Formula & Symmetry & Case & Method & Remark & Result & expt. \\
\hline
MnGeCl4 & C2/m & sheet, 2 layers & PBEsol+DMFT & - & largest lasting moment of a d shell in the paramagnet 4.871 μB; largest instantaneous moment of a d shell 4.883 μB & - \\
PtZn3 & I4/mmm & (100) surface, 9.5 Å film & r2SCAN+SOC & doubtful: it includes the strain energy of another functional's geometry & surface energy 1.35 J/m² & - \\
Pd2PtCu2 & Pm & - & HISS & doubtful: the k-mesh, or the interpolation on it, may be too coarse & density of states within about 0.4 eV of the Fermi level 0.526 states/eV per atom & - \\
orthorhombic Ni$_4$PtPd$_3$Co & Fmm2 & - & PET-OMat-S (machine-learned potential) & - & transverse speed of sound in a polycrystal 2.474 km/s; elastic Debye temperature 350.9 K & - \\
Sc4NbCo5 & P4/mmm & - & PBEsol & - & volume 14.5 Å³ per atom & - \\
Ca6NiAs2 & P-62m & (10-10) surface, 6.8 Å film & r2SCAN & - & density of states within about 0.2 eV of the Fermi level 0.631 states/eV per atom & - \\
cubic PtFe$_2$ & Fd-3m & Ir on the Pt site, sublattice concentration 1/8 & rMS-RPBEl & doubtful & net spin moment of the cell 46.7 μB & - \\
tetragonal GaAgTe$_2$ & I-42d & Se on the Ga site, sublattice concentration 1/8 & AM05 & doubtful: it includes the strain energy of another functional's geometry & substitution energy 2.36 eV & - \\
orthorhombic Ga$_4$Ca & Fmmm & - & PBEsol & - & lattice constant a 6.096 Å; lattice constant b 6.074 Å; lattice constant c 10.59 Å; density 5.403 g/cm³; mean distance to the nearest neighbour 2.661 Å; mean distance from Ga to its 4 nearest neighbours 2.565 Å & - \\
orthorhombic InLaOSe$_2$ & Aem2 & Y on the La site, sublattice concentration 1/8 & PET-OMat-S+D3(BJ) (machine-learned potential) & - & substitution energy 0.25 eV & - \\
orthorhombic Mo$_3$V & Immm & (010) facet, film thickness 10.9 Å & HSE12s & - & calculated band gap 0.00 eV & - \\
monoclinic Cd$_2$SrK$_2$O$_4$ & C2/m & Ba on the K site, sublattice concentration 1/6 & LMBJ & - & calculated widest gap near the Fermi level 2.404 eV; calculated gap between filled and empty levels 0.000 eV & - \\
TaZr$_3$Se$_8$ & - & neutral Zr vacancy (site 2 of 2) in a sheet, 36-site supercell, all Δμ = 0 relative to the elemental phases & PET-OMat-S (machine-learned potential) & - & formation energy 5.49 eV & - \\
trigonal ordered Sn$_{0.375}$Si$_{0.625}$ & P3m1 & neutral Sn vacancy (next to 4 Sn), supercell size: 32 atoms & r2SCAN & - & mean outward shift of the defect site's first shell of neighbours -0.507 Å; largest shift of a host atom 0.550 Å & - \\
orthorhombic Pd$_4$Co$_2$Fe$_2$AsP$_3$ & Fmm2 & - & MACE-MPA-0 (machine-learned potential) & - & transverse speed of sound in a polycrystal 2.625 km/s; elastic Debye temperature 373.6 K & - \\
LaMnIn5 & P4/mmm & Hg substituting for In (12-fold site), 1 in 20 & HSE06 & doubtful: it includes the strain energy of another functional's geometry & substitution energy 0.00 eV & - \\
orthorhombic AlInPAs & Pmm2 & neutral Al vacancy (next to 4 As), 32-site supercell, all Δμ = 0 relative to the elemental phases & SevenNet-l3i5 (machine-learned potential) & - & formation energy 2.39 eV & - \\
trigonal Fe$_2$Si & P-3m1 & - & MACE-MPA-0 (machine-learned potential) & - & volume 11.0 Å³ per atom & - \\
trigonal Pd$_2$IrTe$_6$ & P-31m & neutral Pd vacancy, supercell size: 27 atoms & vdW-DF-cx & - & density of states within about 0.4 eV of the Fermi level 0.429 states/eV per atom & - \\
orthorhombic AgSbS$_2$ & Pnma & (100) facet, film thickness 12.3 Å & HSE06 & - & surface energy 0.33 J/m² & - \\
rhombohedral Re$_3$TaS$_4$Te$_4$ & R3m & vanadium on the Ta site, sublattice concentration 1/4 & r2SCAN & - & substitution energy 0.02 eV & - \\
tetragonal Zn$_5$NiTi$_2$ & I4/mmm & neutral Ti on the Zn site (next to 4 Ni and 8 Zn), supercell size: 32 atoms & r2SCAN & - & mean outward shift of the defect site's first shell of neighbours 0.023 Å; largest shift of a host atom 0.057 Å & - \\
hexagonal Sn$_2$Al$_3$PtSr$_3$ & P-62m & - & MACE-MPA-0 (machine-learned potential) & - & elastic constant C44 43.08 GPa; highest zone-centre vibration of the computed cell 266.1 cm⁻¹; Poisson's ratio (Hill average) 0.277; longitudinal speed of sound in a polycrystal 3.954 km/s; transverse speed of sound in a polycrystal 2.196 km/s; elastic Debye temperature 246.7 K & - \\
rhombohedral Zn$_2$Co$_3$Nb$_2$ & R-3m & - & PBEsol & without LO-TO splitting & highest zone-center phonon 266 cm⁻¹ & - \\
tetragonal In$_7$MgSr$_2$ & P-4m2 & Sn on the In site (site 2 of 5), sublattice concentration 1/28 & r2SCAN & - & substitution energy 0.37 eV & - \\
monoclinic In$_5$CsS$_8$ & C2/m & neutral S vacancy (site 4 of 4), supercell size: 28 atoms & vdW-DF3-opt2 & - & calculated widest gap near the Fermi level 1.161 eV; calculated gap between filled and empty levels 1.161 eV & - \\
Sc4TiAl3 & P4/mmm & - & HSE06 & - & density of states within about 0.4 eV of the Fermi level 0.369 states/eV per atom; spin polarisation near the Fermi level -6.07 %; largest spin moment on one atom 2.000 μB & - \\
cubic RaTe & Fm-3m & (110) facet, film thickness 12.6 Å & HSE06 & - & electron affinity 2.18 eV & - \\
CaPt2Zn & C2/m & neutral Zn vacancy (site 1 of 2), 36-atom cell, from the pure elements & PBEsol & doubtful: it relaxed to a cell whose proportions differ from the given one's by over 8% & formation energy 2.10 eV & - \\
monoclinic Hf$_4$S$_5$SeTe$_2$ & Pm & - & r2SCAN+D3(BJ) & - & volume 25.2 Å³ per atom & - \\
CaTiO3 & R-3 & (10-11) surface, 13.1 Å film & HSE06 & - & calculated smallest direct gap 5.057 eV & bulk CaTiO3 (orthorhombic perovskite, Pnma): smallest direct gap 3.5 eV (Gamma-Gamma, approximate) \\
orthorhombic VRb$_2$Cl$_3$F & Immm & (100) facet, film thickness 10.5 Å & r2SCAN & not the ground state & electron affinity 1.50 eV & - \\